Computed values

r2SCAN on r2SCAN+rVV10 geometries gives a surface Hf atom (bonded to 4 O and 2 F, and to F of the adsorbate; 1.1 Å below the adsorbate-free surface's top heavy atom) beside reacted hexafluoroacetylacetone (enol) (split into C5HF6O2 (on Hf) and H (on O)) on fluorinated (001)-oriented m-HfO2 slab with 7.6 bridge-bonded F atoms per nm² (surface concentration Γ = 0.95 nm⁻²) (remark: one of several forms of this termination; the surface is metastable, as it has a lower form; other products may be lower) an initial-state Bader charge of Hf (no core hole) of 2.65 e and a q_Bader(Hf) with the core hole (hole charge included) of 2.83 e.